First-principles data

r2SCAN+rVV10 run on monoclinic C13H10CuN2O4 (space group P2_1) finished: H–C nearest-neighbor distance = 1.08 angstrom, C–O nearest-neighbor distance = 1.25 angstrom, N–C nearest-neighbor distance = 1.33 angstrom, minimum C–C interatomic distance = 1.38 angstrom, Cu–O nearest-neighbor distance = 1.96 angstrom
r2SCAN run on Cs2Ce(PO4)2 (space group P-3m1) finished: P–O nearest-neighbor distance = 1.51 angstrom, Ce–O nearest-neighbor distance = 2.24 angstrom, Cs–O nearest-neighbor distance = 2.96 angstrom
r2SCAN run on Ti4GaC2Bi (space group P-6m2) finished: Ti–C nearest-neighbor distance = 2.13 angstrom, Ti–Ga nearest-neighbor distance = 2.84 angstrom, Ti–Bi nearest-neighbor distance = 3.00 angstrom
r2SCAN+rVV10 run on orthorhombic InCa4N (space group Cmcm) finished: Ca–N nearest-neighbor distance = 2.30 angstrom, Ca–In nearest-neighbor distance = 3.32 angstrom
r2SCAN run on monoclinic Ni4Mn3Zr2 (space group C2/m) finished: minimum Mn–Mn interatomic distance = 2.40 angstrom, minimum Ni–Ni interatomic distance = 2.43 angstrom, Zr–Ni nearest-neighbor distance = 2.70 angstrom
r2SCAN run on cubic VTiZr2 (space group Fm-3m) finished: Zr–Ti nearest-neighbor distance = 2.97 angstrom, Zr–V nearest-neighbor distance = 2.97 angstrom
r2SCAN run on tetragonal ZnMn2Nb3 (space group P4/mmm) finished: Nb–Mn nearest-neighbor distance = 2.63 angstrom, Nb–Zn nearest-neighbor distance = 2.80 angstrom
r2SCAN run on triclinic Cs2Pu3O14Se2 (space group P-1) finished: Se–O nearest-neighbor distance = 1.69 angstrom, Pu–O nearest-neighbor distance = 1.77 angstrom, Cs–O nearest-neighbor distance = 3.02 angstrom
r2SCAN+U run on CeUO4 (space group R-3m) finished: U–O nearest-neighbor distance = 2.15 angstrom, Ce–O nearest-neighbor distance = 2.45 angstrom
r2SCAN+rVV10 run on rhombohedral TaHPo2 (space group R3m) finished: Ta–H nearest-neighbor distance = 2.12 angstrom, H–Po nearest-neighbor distance = 2.91 angstrom, Ta–Po nearest-neighbor distance = 2.91 angstrom
r2SCAN run on tetragonal Rh3Sb (space group I4/mmm) finished: minimum Rh–Rh interatomic distance = 2.75 angstrom, Rh–Sb nearest-neighbor distance = 2.75 angstrom
r2SCAN+U run on Pu2O5 (space group C2/c) finished: Pu–O nearest-neighbor distance = 1.84 angstrom
r2SCAN run on monoclinic Pt6Co2Fe (space group C2/m) finished: Fe–Pt nearest-neighbor distance = 2.61 angstrom, Co–Pt nearest-neighbor distance = 2.62 angstrom, minimum Pt–Pt interatomic distance = 2.69 angstrom
r2SCAN run on cubic ZrOSe (space group P2_13) finished: Zr–O nearest-neighbor distance = 2.12 angstrom, Zr–Se nearest-neighbor distance = 2.67 angstrom
r2SCAN+rVV10 run on monoclinic C20H14OS (space group P2_1/m) finished: C–H nearest-neighbor distance = 1.08 angstrom, C–O nearest-neighbor distance = 1.24 angstrom, minimum C–C interatomic distance = 1.36 angstrom, C–S nearest-neighbor distance = 1.71 angstrom
r2SCAN run on monoclinic Fe3TlTe3 (space group P2_1/m) finished: minimum Fe–Fe interatomic distance = 2.44 angstrom, Fe–Te nearest-neighbor distance = 2.68 angstrom, Tl–Te nearest-neighbor distance = 3.48 angstrom
r2SCAN+U run on Na2LiUCl6 (space group R3) finished: Li–Cl nearest-neighbor distance = 2.58 angstrom, Na–Cl nearest-neighbor distance = 2.73 angstrom, U–Cl nearest-neighbor distance = 2.75 angstrom
r2SCAN run on triclinic Ca2Li2Si5O13 (space group P-1) finished: Si–O nearest-neighbor distance = 1.59 angstrom, Li–O nearest-neighbor distance = 1.82 angstrom, Ca–O nearest-neighbor distance = 2.26 angstrom
r2SCAN+rVV10 run on monoclinic Ho2PrNa3Se6 (space group C2/m) finished: Ho–Se nearest-neighbor distance = 2.85 angstrom, Na–Se nearest-neighbor distance = 2.94 angstrom, Pr–Se nearest-neighbor distance = 2.96 angstrom
r2SCAN run on cubic Al2NiV3C (space group Fd-3m) finished: V–C nearest-neighbor distance = 2.04 angstrom, Ni–Al nearest-neighbor distance = 2.39 angstrom
r2SCAN+rVV10 run on Ba2Pt2Sb (space group C2/c) finished: minimum Pt–Pt interatomic distance = 2.74 angstrom, Pt–Sb nearest-neighbor distance = 2.76 angstrom, Ba–Pt nearest-neighbor distance = 3.24 angstrom
r2SCAN run on trigonal Zn6PdCa2 (space group P-3m1) finished: minimum Zn–Zn interatomic distance = 2.59 angstrom, Pd–Zn nearest-neighbor distance = 2.63 angstrom, Ca–Zn nearest-neighbor distance = 3.05 angstrom
r2SCAN run on orthorhombic Al5Co6Cr (space group Cmmm) finished: Co–Al nearest-neighbor distance = 2.44 angstrom, Cr–Co nearest-neighbor distance = 2.46 angstrom
r2SCAN run on orthorhombic PdCdCsF6 (space group Imma) finished: Pd–F nearest-neighbor distance = 1.96 angstrom, Cd–F nearest-neighbor distance = 2.16 angstrom, Cs–F nearest-neighbor distance = 3.06 angstrom